Calculations on the Sb-for-Si substitution at an undercoordinated Si site (three Si–N back bonds, one dangling bond) near the interface in SiO2-capped Si3N4 (2.0 Å into the amorphous Si3N4 from interface 1) with HISS (remark: one site in one model; not checked against measurements) yield a passivation reaction energy (negative if exothermic) exchanging atoms with rhombohedral Sb and Si (Fermi level at mid-gap of amorphous Si3N4) of 1.15 eV.
Calculations on a Si dangling bond (backed by two O and one Si) with Sb in place of the Si near the interface of SiO2 on Si(110) (1.4 Å into the amorphous SiO2 from interface 1) with HISS (remark: one site in one model; not checked against measurements) yield a passivation reaction energy (negative if exothermic) exchanging atoms with rhombohedral Sb and Si (Fermi level at mid-gap of Si) of 1.32 eV.
With r2SCAN, we obtain for a Si dangling bond (backed by three C) with Sb in place of the Si near the interface of SiO2 on the polar faces of 4H-SiC (0.8 Å into the 4H-SiC from interface 1, the Si face, (0001), of 4H-SiC against SiO2) (remark: one site in one model; not checked against measurements) a passivation reaction energy (negative if exothermic) exchanging atoms with rhombohedral Sb and Si (Fermi level at mid-gap of 4H-SiC) of 0.97 eV.